DFT results

ordered Hg₀.₄Zn₀.₆S₀.₂Se₀.₈ in R3m; r²SCAN; hole effective mass mh* harmonically averaged over directions: 0.170 mₑ
Zr3TiBi2As2 in P3m1; PET-OMat-S (machine-learned potential); volume per atom: 22.6 Å^3/atom
Ti₄TaCu₃ in P4/mmm; GGA-PBEsol; calculated energy band gap: 0.00 eV
W₂Mo₂Ru₃Pt in Cmm2; HSE; average DOS within approximately ±0.2 eV of the Fermi level: 0.729 states/eV per atom
HfZrZn2 in P4mm; LDA; average DOS within approximately ±0.2 eV of the Fermi level: 0.698 states/eV per atom; average electron speed at the Fermi level: 3.571 10⁵ m/s
HfZr₅N₆ in P6̄m2; r²SCAN-L; calculated energy band gap: 0.00 eV
Ba2Al3Sn in Pmm2; GGA-PBEsol; electron-phonon resistivity at 300 K: 119.5 μΩ-cm
Pb2GeSn in R-3m; r²SCAN; wavenumber of the lowest-lying optical phonon at the Brillouin zone centre (negative if imaginary): 21.38 1/cm
TiIrCu₄ in F4̄3m; HSE12; volume per atom: 12.6 Å^3/atom
RbLiZnF₆ in P312; BEEF-vdW (remark: doubtful: the average over energy may be far from the value at the Fermi level itself, and can even change the other way); average DOS within approximately ±0.2 eV of the Fermi level: 1.712 states/eV per atom
Mg₂NiCu₃ in R3̄m, at the lattice parameters of Mg₂IrCu₃; r²SCAN; electron-phonon resistivity at 300 K: 7.8 μΩ-cm
KSnH in P2₁/m; vdW-DF-C09; electron band mass: 0.13 mₑ
MnIn in P6/mmm, -2% uniaxial strain parallel to [112̄0]; optB86b-vdW; average DOS within approximately ±0.2 eV of the Fermi level: 1.173 states/eV per atom; spin polarization P close to the Fermi level: -58.15 %; largest on-site spin moment: 3.061 μB
BaPt₂As in I4̄2d; HSE; volume per atom: 27.7 Å^3/atom
VRh in Cmmm; LDA; average DOS within approximately ±0.2 eV of the Fermi level: 0.811 states/eV per atom; average electron speed at the Fermi level: 2.839 10⁵ m/s
Al2SiTe in I-42d, +1.5% shear strain between [001] and [100]; PBE0 (remark: without LO-TO splitting); highest phonon wavenumber at q = 0 (without LO–TO splitting): 477 1/cm